Simulation summary

[revPBE+D3] monoclinic InAlS3 [Cm], two-dimensional (2D) nanosheet, 3 layers (remark: doubtful): IP = 6.52 eV
[PBE] CdHgTe2, film, in (11-20) orientation,, about 7 Å thick ({110} on the underlying cubic axes): IP = 5.10 eV
[PBEsol] cubic MgAg2Cd [Fm-3m]: near-Fermi-level density of states (DOS, window half-width ≈ 0.4 eV) = 0.276 states/eV per atom
[PBE] LaLu3O4Cl4 [I4mm] (remark: doubtful: the cell and its end members may not have kept one structure): mixing energy relative to LaOCl and LuOCl in the P4/nmm structure = 23.20 meV/atom
[HSE06@PBE] monoclinic GeSiO4 [Pc], (010) surface plane, 21.4 Å film: IP = 9.45 eV
[LDA] trigonal ZrSSe [P-3m1], two-dimensional (2D) nanosheet, 2 layers: IP = 5.86 eV
[PET-OMat-S (machine-learned potential)] hexagonal YCd2 [P6/mmm]: E_form = -0.35 eV/atom
[LDA] rhombohedral LuTlAsCl [R3m]: CBM effective mass = 0.71 m₀
[PBE] tetragonal LaIrSi3 [I4mm], V(Si) (q = 0) center (5-fold site), 25-atom cell: near-Fermi-level density of states (DOS, window half-width ≈ 0.4 eV) = 0.330 states/eV per atom
[revPBE] CoP [Pnma], (001) surface, 8.2 Å film (remark: doubtful: it includes the strain energy of another functional's geometry): surface formation energy = 1.26 J m⁻²
[SevenNet-l3i5 (machine-learned potential)] rhombohedral Al2CTe [R3m], (11-20) surface plane, 7.2 Å film: surface formation energy = 0.57 J m⁻²
[GFN1-xTB (tight binding)] Al3GaNAs3 [Cm]: mixing energy relative to Ga4NAs3 and Al4NAs3 in the I-42m structure = -30.61 meV/atom